Computed values

H$_{2}$O$_{2}$/GaAs(110), clean surface, non-dissociative adsorption, θ = 0.74 nm⁻² | rev-vdW-DF2//r2SCAN+rVV10 (remark: the same calculation in r2SCAN+rVV10 missed its lab check; at best metastable, as a reacted form is lower in r2SCAN+rVV10) | adsorption energy (negative if bound): -0.76 eV
reconstructed fluorinated monoclinic HfO$_{2}$($\bar{1}$11) surface bearing F, after adsorption of 6.1 HF/nm², 1.31 nm² supercell | r2SCAN+rVV10 (remark: a rebuilt layer, which a real surface needn't reach; from a provisional projection) | H-O ICOHP (avg.), added H attached to 1 O: -8.61 eV | mean H-O bond order (ICOBI) for added H bonded to 1 O: 0.67